Crystal	Space group	System	Functional	Remark	Result
ScAl	Pm-3m	freestanding [110]-oriented nanowire, 1.36 nm in diameter,, 36 atoms per repeat, as Al18Sc18, 300 K, current along the wire	RPBE on rescaled r2SCAN geometries	not checked against measurements; functionals differ widely on its moments	ballistic conductance 4.09 G₀; conductance per unit cross-section in the ballistic limit 0.214 ×10¹⁵ S/m²; area-normalized ballistic conductance relative to bulk 0.552; ratio of electrical conductivity to that of the bulk for a common constant relaxation time 0.194; majority-spin fraction of the ballistic conductance 54 %
cubic BAs	F-43m	interstitial Au, in the lowest form on its migration path	r2SCAN meta-GGA	not checked against measurements	min eig(Pij), elastic dipole tensor, q = +1, EF − E_VBM = 0 (positive for expansion) 17.1 eV; P2 (principal elastic dipole components ordered P1 ≤ P2 ≤ P3, positive = expansive), q = +1, EF = E_VBM 20.9 eV; elastic dipole tensor, max. principal value (q = +1, EF at VBM, > 0 for expansion) 34.8 eV
all-amorphous Al2O3-on-SiO2 stack	-	O atom (bonded to 2 Si at 1.62 Å with an angle of 125°; 2.6 Å from the defect's centre; 1.3 Å into the amorphous SiO2 from the interface) at interstitial H (charge -1; 3.8 Å into the amorphous SiO2 from the interface) in a stack	HSE06 hybrid DFT	one small model of the interface; atoms move off their sites	ground-state IAO charge of O -0.92 e
alpha-quartz silica	-	Zr–O complex (Zr_Si–O_i), in its lowest form at each charge	HSE06 hybrid DFT	the supercell may bias an open shell's anisotropy; depends on the cell's size; not checked against measurements	defect level E(-1/-2) − Ev, hydrostatic strain with ΔV/V₀ = -1.5% 4.102 eV; defect level E(-1/-2) − Ev, hydrostatic strain with ΔV/V₀ = +1.5% 4.015 eV; ε(-1/-2) − E_VBM at -2% biaxial (001) strain 4.150 eV; Fermi level above EV at which the stable charge state changes between -1 and -2, for the lowest-energy defect orientation at -1% strain under uniaxial stress along [100] 4.052 eV; Fermi level above EV at which the stable charge state changes between -1 and -2, for the lowest-energy defect orientation at +1% strain under uniaxial stress along [100] 3.999 eV
zinc-blende GaP	F-43m	interstitial Mo	DD-RSH-CAM	a lower state may be missing; less sure for a partly filled d or f shell; a charge may not be stable; this method missed its lab check	ε(3+/2+) − Ev 0.02 eV; Ec − ε(3+/2+) 2.30 eV
cyclo[CH2CH2CH2CH2CH2]* on Si/Ti-terminated C54-type TiSi2 (131) (cell axes a < b < c)	-	-	optB88-vdW//rev-vdW-DF2	the same calculation in rev-vdW-DF2 missed its lab check	chemisorption or physisorption energy (negative if bound) -0.83 eV; formation energy relative to CH4(g) and H2(g) 2.65 eV
zinc oxide (ZnO)	P63mc	Cu_Zn at an (a+c)-type threading mixed dislocation, Burgers vector 1/3⟨11-23⟩, line along [0001], glide plane (1-100), lowest core structure found, one defect per 10.4 Å of line	r2SCAN meta-GGA	not checked against measurements	bulk defect level (+1/0) above Ev 0.09 eV
C transport along the Σ9 (221) symmetric [1-10]-tilt grain boundary in face-centered cubic Ir	-	-	RPBE	the same calculation in r2SCAN missed its lab check	barrier to interstitial diffusion of C along [1-10] 0.58 eV; barrier to interstitial diffusion of C along [11-4] 2.10 eV
bulk PdCl2	Pnnm	etch reaction PdCl2(s) + en(g) → PdCl2(en)(g) (en = ethylenediamine)	r2SCAN+rVV10	-	net reaction energy per atom removed -0.20 eV
amorphous In-Ga-Zn oxide (In:Ga:Zn = 1:3:2)	-	O atom (neighbours Zn at 1.93 Å (which has 5 O), Ga at 1.94 Å (3 O), Zn at 2.10 Å (4 O), Zn at 2.10 Å (4 O); 3.27 Å from the defect) at an O vacancy (charge 0; the missing O was bonded to 2 Ga and 2 Zn; nearest metals Zn at 1.5 Å, Ga at 1.5 Å, Zn at 2.3 Å, Ga at 2.3 Å and Ga at 3.5 Å)	LAK on r2SCAN geometries	such values missed their lab check; a learned potential made the glass	nuclear quadrupole coupling constant C_Q of ¹⁷O 2.73 MHz; asymmetry ηQ of the quadrupole coupling tensor 0.65
a single S adatom on Rh(111)	-	-	transition-state theory on r2SCAN+rVV10 with PBEsol's prefactor	this method missed its lab check on barriers; the slab's magnetism may be an artefact	hopping rate per path in the easiest direction at 25 °C 20000 s⁻¹; hopping rate per path in the easiest direction at 100 °C 1e+06 s⁻¹; hopping rate per path in the easiest direction at 250 °C 8.8e+07 s⁻¹; hopping rate per path in the easiest direction at 400 °C 1.1e+09 s⁻¹
rhombohedral perovskite lanthanum aluminate	-	migration of the Si interstitial, path: the lowest for long-range travel, charge 0	r2SCAN meta-GGA	rough, as the host's stress is far from linear; depends on the cell's size; a rival form or path lies close; not checked against measurements	activation volume for migration (positive when the barrier increases with pressure) 13.8 Å^3; strain derivative of the migration barrier for biaxial strain in the (001) plane (tensile positive) -318 meV/%; smallest signed change in migration barrier per unit tensile strain over all orientations, uniaxial stress along [100] -260 meV/%; largest (most positive) strain coefficient of the migration energy among orientations, under uniaxial tension along [100] 111 meV/%
zinc blende gallium arsenide	F-43m	Pt interstitial defect (Pt_i), charge +1, spin 1/2, about C1 symmetry, nucleus: Ga with 4 As at 2.41 to 2.75 Å and 1 Pt at 2.49 Å, 2.75 Å from the atom with the most spin	PBEsol on HSE06 geometries	the isotropic part lacks core polarization	Fermi contact term for ⁶⁹Ga 0.10 MHz; ⁶⁹Ga anisotropic hyperfine parameter b (A∥ = a + 2b) -1.59 MHz
zirconium nitride (ZrN)	Fm-3m	Ga diffusion via vacancies, on N's site, paired with a vacancy of N	r2SCAN meta-GGA	not checked against measurements; activation energies built on it missed their lab check	activation energy for migration in three dimensions 3.32 eV; maximum saddle-point energy of the dopant-moving jumps, with the lowest dopant–vacancy pair as zero 3.19 eV
amorphous oxide of Ga and Zn in the atomic ratio 1:2	-	Zn atom (neighbours O at 1.99, 2.02 and 2.04 Å; H at 1.58 Å; nearest metal Zn at 2.80 Å; 1.58 Å from the defect) at interstitial H (charge -1; as H on metal; nearest metals Zn at 1.6 Å, Zn at 1.8 Å, Ga at 3.2 Å, Ga at 3.4 Å and Zn at 3.5 Å)	LAK ΔSCF on r2SCAN geometries	not checked against measurements; a learned potential made the glass; usually not the lowest form at this charge; includes a lasting rearrangement of the glass; without the cell's charged background, about 0.2 eV higher per unit of positive charge	Zn 2p core-level binding energy shift relative to the Zn average in the defect-free film -0.10 eV
amorphous In-Ga oxide (In:Ga = 2:1)	-	In atom (bonded to 6 O; 3.87 Å from the defect) at an O vacancy holding one H (charge -1; as H on metal; the missing O was bonded to 2 In and 2 Ga; nearest metals In at 1.6 Å, In at 2.0 Å, Ga at 2.2 Å, Ga at 3.0 Å and Ga at 3.3 Å)	r2SCAN meta-GGA	not checked against measurements; a learned potential made the glass; it may ionize in a larger cell; metals trap two of the electrons, and in HSE06 such forms are almost never as stable as charge +1; includes a lasting rearrangement of the glass; without the cell's charged background, about 0.2 eV higher per unit of positive charge; with the core hole its sign may differ	ΔEB(In 1s, initial state) with respect to the pristine-film In average -0.44 eV; initial-state In 1s core-level shift (CLS) from the same atom's binding energy in the pristine structure -0.02 eV